1. zirconium mononitride in Fm-3m, cubic, ruthenium impurity atoms dissolved, chemical potentials bounded by the elemental phases or spontaneous vacancy formation, competing compounds not considered: PBEsol on r2SCAN geometries (remark: the same calculation in r2SCAN missed its lab check; this route is in doubt) activation energy for Zr-vacancy-mediated diffusion at equilibrium under Zr-rich conditions, referenced to the most stable site 6.42 eV, activation energy for Zr-vacancy-mediated diffusion at equilibrium under N-rich conditions, referenced to the most stable site 2.60 eV